At the DFT-r2SCAN level, YScIn2N4 (space group C2/m) shows an E_f of -1.0 eV per atom.
At the DFT-PBEsol level, Cs₄F₃I (space group Pm3̄m, #221) shows a mean electronic dielectric constant ε∞ of 2.413, a static refractive index n(0) averaged over directions of 1.553 and an extraordinary minus ordinary refractive index of 0.000.
At the DFT-HSE06 level, GePtSrZn₂ (space group I4mm, #107) shows a calculated Eg of 0.0 eV.
According to PET-OMat-S (machine-learned potential), AlAsGa₂N₂ (space group Imm2, #44) has an E_f of -0.4 eV per atom.
At the rVV10 level, L21 InPd₂Ti shows a D(E) averaged from about 0.2 eV below to about 0.2 eV above EF of 0.887 states/eV per atom, an average band velocity magnitude at EF of 3.040 10⁵ m/s, a modulus of rigidity (Hill average) of 28.87 GPa, an E_Hill of 81.04 GPa, an elastic modulus C11 of 151.0 GPa and an elastic modulus C12 of 134.1 GPa.
At the DFT-PBEsol level, Ba2SiGeSe6 (space group C2) shows an average volume per atom of 28 Å³ per atom.
According to DFT-PBEsol, rhombohedral CNi₃ (-1% isotropic strain within the (101̄0) plane) has a lowest ω_opt(Γ) (< 0 if imaginary) of 134.2 cm-1.
At the MS0 level, HfPtAl (space group P63/mmc) (on the lattice of TiPtAl) shows a D(E) averaged from about 0.2 eV below to about 0.2 eV above EF of 0.456 states/eV per atom.